{"formula": "CH(ads) on Al3Sc(111), mixed Al–Sc termination", "case": "cell cross-section 1.16 nm^2", "xc": "rev-vdW-DF2", "remark": "not checked against measurements", "E_form per adsorbate (mean, 0.9 nm⁻², reference states CH4(g), H2(g)) [eV]": 1.33, "E_form per adsorbate (mean, 3.4 nm⁻², reference states CH4(g), H2(g)) [eV]": 1.14}
{"formula": "an adlayer of NH on N-terminated ε-TaN(10-11)", "case": "1.12 nm² cell", "xc": "RPBE//rev-vdW-DF2", "remark": "not checked against measurements; the surface itself rearranges; lies above a mixture of thinner and denser layers in rev-vdW-DF2", "E_form per adsorbate (mean, 10.7 nm⁻², reference states NH3(g), H2(g)) [eV]": 0.44}